First-principles data

1. Nb4FeS8 [P63/mmc], neutral S vacancy (V_S), 4f site at (1/3, 2/3, 0.12), S-rich limit: DFT-r2SCAN formation energy 3.36 eV
2. Mn23Dy6 [Fm-3m], neutral Mn vacancy (V_Mn), 32f position, fractional coordinates 0.12, 0.12, 0.12, manganese-rich environment: DFT-r2SCAN formation energy 1.79 eV
3. Ba3FeSbO7 [I4mm], neutral O vacancy, site 2a at 0 0 0.69, O-rich: r2SCAN+U formation energy 2.99 eV
4. La2Rh3Si5 [Ibam], neutral La vacancy, La-rich: DFT-r2SCAN formation energy 4.85 eV
5. clausthalite (PbSe), neutral Se vacancy (V_Se), Se-rich chemical potentials: r2SCAN+rVV10 formation energy 2.62 eV
6. BaAg2Sn2 [I4/mmm], neutral Ba vacancy, Ba-rich: DFT-r2SCAN formation energy 3.96 eV
7. HfBaSi3O9 [P-6c2], neutral O vacancy (V_O), 6k site at (0.42, 0.28, 0.25), O-rich conditions: DFT-r2SCAN formation energy 5.91 eV
8. BaZnSiO4 [P63], neutral Ba vacancy, site 2b at 1/3 2/3 0.03, Ba-rich: DFT-r2SCAN formation energy 10.11 eV
9. AlInZnO4 [Cmcm], neutral O vacancy (V_O), 8f position, fractional coordinates 0, 0.24, 0.52, oxygen-rich environment: DFT-r2SCAN formation energy 5.20 eV
10. Sb2AsS2 [C2/m], neutral S vacancy (V_S), Wyckoff 4i, x = 0.4, y = 0, z = 0.07, sulfur-rich growth: r2SCAN+rVV10 formation energy 1.55 eV
11. Nb2OsB2 [P4/mnc], neutral B vacancy, B-rich: DFT-r2SCAN formation energy 2.23 eV
12. Al3Ca3SbSi2O14 [P321], neutral Ca vacancy (V_Ca), Ca-rich chemical potentials: DFT-r2SCAN formation energy 10.88 eV